AM05 gives a (001)-oriented slab of Bi2GaIn6 (about 8 Å thick (on the ordered crystal's own axes)) a DOS within ~0.2 eV of EF of 0.448 states/eV per atom.
PBEsol predicts that PtSc6S2 (No. 189) has a DOS within ~0.4 eV of EF of 1.061 states/eV per atom, a polycrystalline shear modulus in the Voigt-Reuss-Hill approximation of 40.62 GPa, a Young's modulus (Voigt–Reuss–Hill average) of 106.2 GPa, an elastic stiffness constant C11 of 137.0 GPa, an elastic stiffness constant C12 of 82.69 GPa and an elastic stiffness constant C13 of 66.24 GPa.
PBEsol predicts that the (110) NiRu2GeSi2 surface (No. 123) (6.3 Å film) has a DOS within ~0.2 eV of EF of 0.497 states/eV per atom.
r2SCAN gives SrAu2P (I-4m2) a formation energy of -0.75 eV atom⁻¹.